Calculated properties

Calculations on the (001) niobium phosphide surface (space group I4_1md) with DFT (r2SCAN) yield a surface energy σ of 2.40 J/m².
Calculations on the (210) HgMg4S5 surface (space group I-4) with DFT (r2SCAN) yield a surface energy σ of 0.58 J/m².